Q: What does r²SCAN give for Ga$_2$SiS in I$\bar{4}$2d (temperature: 600, carriers: electrons, doping: 19)?
A: The relative contribution of polar optical phonons to electron scattering in the pure crystal at 600 K is 82 %, the Fröhlich scattering rate for electrons in the pristine material at 600 K is 47.5 per ps, the electron deformation potential is 2.9 eV, the ε$_∞$ (AMSET input) is 10.2, the static dielectric constant ε$_s$ (AMSET input) is 13.9 and the effective polar-mode energy E$_{po}$ is 36 meV.

Q: What does AMSET without the carriers' screening of phonons (r2SCAN's bands fitted to HSE06's, with spin-orbit coupling) give for ordered Mg$_{0.25}$Cd$_{0.75}$Te in Amm2?
A: The relative contribution of polar optical phonons to electron scattering in the pure crystal at 600 K is 96 %, the n-type power factor anisotropy at 600 K (AMSET, best-axis peak over worst-axis value at the same doping) is 1.1, the maximum n-type power factor along the best axis at 600 K (AMSET) is 4.3 μW/(cm K²), the AMSET n-type conductivity at 600 K for n = 10¹⁹ cm⁻³ is 192 S/cm and the electron mobility at n = 10¹⁹ cm⁻³ and 600 K (AMSET) is 120 cm² V⁻¹ s⁻¹.

Q: What does AMSET without the carriers' screening of phonons (r2SCAN's bands fitted to HSE06's, with spin-orbit coupling) give for barium lanthanum copper sulfide (BaLaCuS$_3$) in Pnma?
A: The relative contribution of polar optical phonons to electron scattering in the pure crystal at 600 K is 99 %, the n-type power factor anisotropy at 600 K (AMSET, best-axis peak over worst-axis value at the same doping) is 2.1, the maximum n-type power factor along the best axis at 600 K (AMSET) is 5.0 μW/(cm K²), the AMSET n-type conductivity at 600 K for n = 10¹⁹ cm⁻³ is 11 S/cm and the electron mobility at n = 10¹⁹ cm⁻³ and 600 K (AMSET) is 7 cm² V⁻¹ s⁻¹.

Task: estimate the AMSET without the carriers' screening of phonons (r2SCAN's bands fitted to HSE06's, with spin-orbit coupling) result for potassium copper niobium selenide (KCu$_2$NbSe$_4$) in Ama2.
Answer: relative contribution of polar optical phonons to electron scattering in the pure crystal at 600 K 97 %, n-type power factor anisotropy at 600 K (AMSET, best-axis peak over worst-axis value at the same doping) 11.2, maximum n-type power factor along the best axis at 600 K (AMSET) 4.1 μW/(cm K²), AMSET n-type conductivity at 600 K for n = 10¹⁹ cm⁻³ 2 S/cm and electron mobility at n = 10¹⁹ cm⁻³ and 600 K (AMSET) 1 cm² V⁻¹ s⁻¹

Task: estimate the AMSET without the carriers' screening of phonons (r2SCAN's bands fitted to HSE06's, with spin-orbit coupling) result for zinc-blende GaP.
Answer: relative contribution of polar optical phonons to electron scattering in the pure crystal at 600 K 75 %, n-type power factor anisotropy at 600 K (AMSET, best-axis peak over worst-axis value at the same doping) 1.0, maximum n-type power factor along the best axis at 600 K (AMSET) 49.6 μW/(cm K²), AMSET n-type conductivity at 600 K for n = 10¹⁹ cm⁻³ 115 S/cm and electron mobility at n = 10¹⁹ cm⁻³ and 600 K (AMSET) 72 cm² V⁻¹ s⁻¹

Q: What does AMSET without the carriers' screening of phonons (r2SCAN's bands fitted to HSE06's, with spin-orbit coupling) give for AgGaSeS in Cc?
A: The relative contribution of polar optical phonons to electron scattering in the pure crystal at 600 K is 94 %, the n-type power factor anisotropy at 600 K (AMSET, best-axis peak over worst-axis value at the same doping) is 1.1, the maximum n-type power factor along the best axis at 600 K (AMSET) is 4.8 μW/(cm K²), the AMSET n-type conductivity at 600 K for n = 10¹⁹ cm⁻³ is 157 S/cm and the electron mobility at n = 10¹⁹ cm⁻³ and 600 K (AMSET) is 98 cm² V⁻¹ s⁻¹.

Task: estimate the r²SCAN result for CuAlTe2 in I-42d (temperature: 600, carriers: electrons, doping: 19).
Answer: relative contribution of polar optical phonons to electron scattering in the pure crystal at 600 K 85 %, Fröhlich scattering rate for electrons in the pristine material at 600 K 33.1 per ps, electron deformation potential 6.0 eV, ε$_∞$ (AMSET input) 8.6, static dielectric constant ε$_s$ (AMSET input) 10.1 and effective polar-mode energy E$_{po}$ 35 meV

Q: What does AMSET without the carriers' screening of phonons (r2SCAN's bands fitted to HSE06's, with spin-orbit coupling) give for zinc-blende ZnS in F-43m?
A: The relative contribution of polar optical phonons to electron scattering in the pure crystal at 600 K is 96 %, the n-type power factor anisotropy at 600 K (AMSET, best-axis peak over worst-axis value at the same doping) is 1.0, the maximum n-type power factor along the best axis at 600 K (AMSET) is 3.8 μW/(cm K²), the AMSET n-type conductivity at 600 K for n = 10¹⁹ cm⁻³ is 96 S/cm and the electron mobility at n = 10¹⁹ cm⁻³ and 600 K (AMSET) is 60 cm² V⁻¹ s⁻¹.